First-principles data

We ran HISS on interstitial H near the Si₄O₅N₂/Si(001) interface (interface 2, 0.4 Å deep in Si, 1 bonded Si neighbours when charged +1, 1 when charged -1) (remark: one site in one model; the same calculation in HSE06 missed its lab check) and found that its +1/0 trap level above the silicon valence band edge is 1.14 eV and its 0/-1 trap level above the silicon valence band edge is 1.37 eV. When a Si dangling bond (backed by three Si) near the interface of HfO2/SiO2 on Si(001) (model 2) (in the silicon layer, 0.6 Å away from interface 4 with SiO₂, bottom (001) face) is calculated with DFT (r2SCAN) (remark: one site in one model; the same calculation in HSE06 failed its lab check), the 0/-1 trap level above the silicon valence band edge is 0.57 eV. When Si DB with Si_2O backbonding near the SiO₂/Si(001) interface (1.3 Å from interface 1 on the Si side) is calculated with hybrid DFT (HSE06) (remark: one site in one model; this method failed its lab check), the +1/0 trap level above the silicon valence band edge is 0.28 eV, the thermodynamic transition level (+1/0), energy below the conduction band minimum of Si is 0.85 eV, the Fermi level above the amorphous SiO₂ VBM at which charge states +1 and 0 have equal formation energy is 3.88 eV and the separation between the amorphous SiO₂ conduction-band edge and the +1/0 trap level, EC − Et is 3.59 eV. We ran HISS on interstitial H near the Si₃N₄/Si(001) interface (site in a-Si₃N₄ at 1.5 Å from interface no. 1, bound to 1 N in the +1 state and to 1 Si in the -1 state) (remark: one site in one model; the same calculation in HSE06 missed its lab check) and found that its +1/-1 trap level above the silicon valence band edge is 1.14 eV.